compound	symmetry	functional	saturation magnetization [T]	spin polarization at the Fermi level [%]
LaCa<sub>5</sub>	Amm2	r²SCAN	0.039	24